Formula & Case & Theory & Remark & Result \\
\hline
hydrogenated amorphous SiCN with 39 atomic percent hydrogen (simulated as Si$_{36}$N$_{22}$C$_{28}$H$_{54}$) & one Ar atom, at one cell's bottleneck, centred 1.81 Å from the nearest atom of the undisturbed glass, closest contact Ar to H 2.62 Å & transition-state theory on r2SCAN+rVV10 & not checked against measurements; the glass is a bond-switching model; uncertain by an order of magnitude or more; a real film may be far more permeable & log₁₀[P/(mol m⁻¹ s⁻¹ Pa⁻¹)] (that cell, dilute gas, 25 °C) -17.4; log₁₀[P/(mol m⁻¹ s⁻¹ Pa⁻¹)] (that cell, dilute gas, 200 °C) -16.0; log₁₀[P/(mol m⁻¹ s⁻¹ Pa⁻¹)] (that cell, dilute gas, 400 °C) -15.3 \\
hydrogenated amorphous silicon, with 10% H (modelled as H12Si108) & one Ne atom, at one cell's bottleneck, in a ring of 11 Si atoms, centred 1.47 Å from the nearest atom of the undisturbed glass, closest contact Ne to H 2.11 Å & transition-state theory on r2SCAN+rVV10 & not checked against measurements; a learned potential made the glass; the top is approximate, as no saddle converged; uncertain by an order of magnitude or more; a real film may be far more permeable & log₁₀[P/(mol m⁻¹ s⁻¹ Pa⁻¹)] (that cell, dilute gas, 25 °C) -37.6; log₁₀[P/(mol m⁻¹ s⁻¹ Pa⁻¹)] (that cell, dilute gas, 200 °C) -28.8; log₁₀[P/(mol m⁻¹ s⁻¹ Pa⁻¹)] (that cell, dilute gas, 400 °C) -24.4 \\
amorphous TiO2 & one H2O molecule, at one cell's bottleneck, centred 1.88 Å from the nearest atom of the undisturbed glass, closest contact H to O 1.32 Å & transition-state theory on r2SCAN+rVV10 & not checked against measurements; a learned potential made the glass; may hold only below about 10^1 Pa; for the intact gas, which may also react with the glass; the gas reacts beyond the saddle; a lower path may be missing; uncertain by an order of magnitude or more; a real film may be far more permeable & log₁₀[P/(mol m⁻¹ s⁻¹ Pa⁻¹)] (that cell, dilute gas, 25 °C) -39.0 \\
amorphous SiOCN with 11% H (modelled as Si40O40N18C10H14) & one HCl molecule, at one cell's bottleneck, centred 1.96 Å from the nearest atom of the undisturbed glass, closest contact H to O 2.07 Å & transition-state theory on r2SCAN+rVV10 & not checked against measurements; the glass is a bond-switching model; for the intact gas, which may also react with the glass; uncertain by an order of magnitude or more; a real film may be far more permeable & log₁₀[P/(mol m⁻¹ s⁻¹ Pa⁻¹)] (that cell, dilute gas, 200 °C) -17.2; log₁₀[P/(mol m⁻¹ s⁻¹ Pa⁻¹)] (that cell, dilute gas, 400 °C) -16.5 \\
Si$_{30}$C$_{10}$O$_{55}$H$_{30}$ supercell representing OSG (SiCOH) with 1 terminal methyl per 3 Si & one HF molecule, at one cell's bottleneck, centred 1.83 Å from the nearest atom of the undisturbed glass, closest contact F to H 2.10 Å & transition-state theory on r2SCAN+rVV10 & not checked against measurements; the glass is a bond-switching model; may hold only below about 10^3 Pa; the gas only turns or shifts at the saddle; a lower path may be missing; uncertain by an order of magnitude or more; a real film may be far more permeable & log₁₀[P/(mol m⁻¹ s⁻¹ Pa⁻¹)] (that cell, dilute gas, 25 °C) -12.3 \\
amorphous Nb2O5 & one He atom, at one cell's bottleneck, in a ring of 5 Nb and 5 O atoms, centred 2.15 Å from the nearest atom of the undisturbed glass, closest contact He to O 2.26 Å & transition-state theory on r2SCAN+rVV10 & not checked against measurements; a learned potential made the glass; uncertain by an order of magnitude or more; a real film may be far more permeable & log₁₀[P/(mol m⁻¹ s⁻¹ Pa⁻¹)] (that cell, dilute gas, 25 °C) -19.4; log₁₀[P/(mol m⁻¹ s⁻¹ Pa⁻¹)] (that cell, dilute gas, 200 °C) -17.1; log₁₀[P/(mol m⁻¹ s⁻¹ Pa⁻¹)] (that cell, dilute gas, 400 °C) -16.0 \\
PSG with a 1:8 P:Si atomic ratio (modeled as Si$_{32}$P$_{4}$O$_{74}$) & one He atom & transition-state theory on rev-vdW-DF2 on r2SCAN+rVV10 geometries & not checked against measurements; the glass is a bond-switching model; uncertain by an order of magnitude or more; a real film may be far more permeable & 5-cell median of log₁₀ permeability at 25 °C in the dilute limit, with permeability in mol·m/(m²·s·Pa) -17.7; 5-cell median of log₁₀ permeability at 200 °C in the dilute limit, with permeability in mol·m/(m²·s·Pa) -16.0; 5-cell median of log₁₀ permeability at 400 °C in the dilute limit, with permeability in mol·m/(m²·s·Pa) -15.2; 5-cell median of log₁₀ permeability at 900 °C in the dilute limit, with permeability in mol·m/(m²·s·Pa) -14.2 \\
Si$_{36}$F$_{8}$O$_{68}$ model of FSG (SiOF) containing 7 atom % F & one Xe atom, at one cell's bottleneck, centred 2.28 Å from the nearest atom of the undisturbed glass, closest contact Xe to O 3.02 Å & transition-state theory on r2SCAN+rVV10 & not checked against measurements; the glass is a bond-switching model; uncertain by an order of magnitude or more; a real film may be far more permeable & log₁₀[P/(mol m⁻¹ s⁻¹ Pa⁻¹)] (that cell, dilute gas, 25 °C) -29.2; log₁₀[P/(mol m⁻¹ s⁻¹ Pa⁻¹)] (that cell, dilute gas, 200 °C) -23.6; log₁₀[P/(mol m⁻¹ s⁻¹ Pa⁻¹)] (that cell, dilute gas, 400 °C) -20.8; log₁₀[P/(mol m⁻¹ s⁻¹ Pa⁻¹)] (that cell, dilute gas, 900 °C) -17.9 \\